Simulation summary

## ZrSnS<sub>4</sub> (P2/m, #10), two-dimensional structure, number of layers: 2
r2SCAN+D3(BJ) results
theoretical band gap: 0.58 eV

## Cd2SeTe (P3m1), (11-20) surface, 8.9 Å film
HSE06@PBE results
theoretical band gap: 2.23 eV

## AlB2-type VB<sub>2</sub> (P6/mmm, #191), (11-20) face, 7.5 Å thick film
MS2 results
theoretical band gap: 0.00 eV
measured: bulk VB2 (P6/mmm): band gap = 0 eV (a metal, no gap)

## Ga<sub>2</sub>AsBi (R3m, #160), (11-20) face, 8.4 Å thick film
revPBE results
theoretical band gap: 0.74 eV